Computed values

Compound & Symmetry & Case & Method & Remark & Result \\
\hline
hexagonal Mo4AlGeC2 & P-6m2, No. 187 & - & LDA & - & calculated VBM–CBM gap 0.00 eV \\
AgNCO & Cm & - & HSE06 & - & calculated VBM–CBM gap 3.75 eV \\
monoclinic CoIrNi2Cu2 & C2/m, No. 12 & on the lattice of CoIrPt2Cu2 & PBEsol+DMFT & - & highest long-lived on-site d-electron moment in the paramagnetic (PM) phase 1.629 μ_B; largest equal-time local magnetic moment of any d shell 1.885 μ_B \\
YTiNi & Pnma & - & PBEsol & - & calculated VBM–CBM gap 0.00 eV \\
tetragonal PbCu2O2 & I41/amd, No. 141 & - & MACE-MPA-0 (machine-learned potential) & - & lowest Γ-point phonon frequency excluding acoustic modes (imaginary reported as negative) -166.8 cm⁻¹ \\
tetragonal Zr2N2O & I4/mmm, No. 139 & +2% biaxial strain in the (100) plane & GLLB-SC & doubtful & CBM effective mass 0.45 m₀ \\
trigonal HfVPb3S10 & P3m1, No. 156 & on the lattice of HfVSn3S10 & rev-vdW-DF2 & - & net magnetization 0.07 μ_B/atom \\
tetragonal Ti4CoGa3 & P4/mmm, No. 123 & - & PBEsol & - & formation energy from the elements -0.48 eV/atom \\
orthorhombic Hf2InSi2 & Immm, No. 71 & - & r2SCAN & - & electronic density of states near the Fermi level (within about 0.2 eV) 0.361 states/eV per atom \\
triclinic CoPtAl2 & P1, No. 1 & - & SevenNet-l3i5 (machine-learned potential) & - & formation energy from the elements -0.80 eV/atom \\
La5ZnPb3 & P63/mcm & +1.6% biaxial strain in the (0001) plane & r²SCAN+rVV10 & - & V/N 32.4 Å³ per atom \\
rhombohedral Ge6H12N3OP & R3m, No. 160 & - & PBEsol & doubtful: it includes the strain energy of another functional's geometry & formation energy from the elements 0.00 eV/atom \\